Computed values

Formula & Space group & Case & Theory & Lattice contribution to the thermal conductivity [W/(m K)] & Isotopically pure κ$_{ph}$ [W/(m K)] & κ$_{L}$ at 100 nm grain size [W/(m K)] & Lattice thermal diffusivity [mm²/s] & Constant-volume heat capacity [MJ/(m³ K)] & Mode-heat-capacity-weighted average anharmonic linewidth as a percentage of frequency \\
\hline
MgMoO4 & Cmcm & at 300 K & r2SCAN & 7.9 & 8.1 & 5.7 & 3.4 & 2.31 & 1.7 \\
Cs2MnSnTe4 & Fddd & at 300 K & r²SCAN+rVV10 & 0.46 & 0.47 & 0.40 & 0.47 & 0.99 & 3.4 \\